PBEsol gives a neutral Y-on-Ga antisite defect (Y_{Ga}) in rhombohedral ordered YGa₁.₅Al₁.₅ (space group R3̄m, #166) (32-atom cell) a density of states within about 0.4 eV of the Fermi level of 0.383 states/eV per atom.
LDA gives substitutional Cd on the Si site (Cd_{Si}) (site 3 of 3) in 6H-silicon carbide (1 in 24) (remark: doubtful: the moment doesn't fit the electron count, so bands are partly filled on this k-mesh) a net spin moment of the cell of 0.624 μB and a largest spin moment on one atom of 0.073 μB.
LDA predicts that Zn3Mo2O9 (space group P21/m) has a computed widest gap near the Fermi level of 2.974 eV and a computed gap between filled and empty levels of 2.974 eV.
PBEsol gives a neutral Hf-site vacancy (V_{Hf}) in tetragonal Al₂CuHf (space group P4/mmm, #123) (32-atom cell, from the pure elements) a defect formation energy of 2.54 eV.
r²SCAN+D3(BJ)+SOC gives a trigonal Ga₄NP₂As(112̄0) slab (space group P3m1, #156) (5.6 Å film) an ionization potential of 5.59 eV.
r²SCAN gives a neutral Co-site vacancy (V_{Co}) in rhombohedral PtCoIr₂ (space group R3m, #160) (36-atom cell) a density of states within about 0.4 eV of the Fermi level of 1.075 states/eV per atom, a spin polarisation near the Fermi level of -14.83 % and a largest spin moment on one atom of 2.068 μB.
PBEsol gives the (010) surface of MgSc3In (space group Cmcm) (10.3 Å film) a surface energy of 1.51 J/m².
PBEsol predicts that a tetragonal SnY₅Se₄(100) slab (space group I4/m, #87) (4.6 Å film) has a computed band gap of 0.00 eV.
BEEF-vdW gives a (110) film of WIr3Co2 (about 8 Å thick (on the ordered crystal's own axes), with Ni for the outermost Co) a computed band gap of 0.00 eV.
PBEsol predicts that the (001) surface of HfTiBi (space group Pnma) (9.1 Å film) has a work function of 4.06 eV.
r²SCAN predicts that the (100) surface of ScRhSi3 (space group Cmmm) (3.9 Å film) has a work function of 4.57 eV.
HSE06 gives triclinic Nb₃TaRu₄C₆ (space group P1, #1) an energy of formation of -0.23 eV per atom.
HISS gives a (010) film of Y2Ni2Sn (about 11 Å thick, with Pd for the outermost Ni) a density of states within about 0.2 eV of the Fermi level of 0.431 states/eV per atom.
rev-vdW-DF2 predicts that the (100) surface of TiBi2 (space group Fddd) (5.7 Å film) has a work function of 4.42 eV.
HSE06 predicts that HfSnGe2O8 (space group Imm2) has a lattice constant a of 6.502 Å, a lattice constant b of 6.559 Å, a lattice constant c of 6.094 Å, a density of 7.290 g/cm³, a mean distance to the nearest neighbour of 1.904 Å and a shortest distance between two atoms of 1.857 Å.
r²SCAN predicts that a tetragonal AgAuSc(110) slab (space group I4mm, #107) (5.0 Å film) has a density of states within about 0.2 eV of the Fermi level of 0.845 states/eV per atom.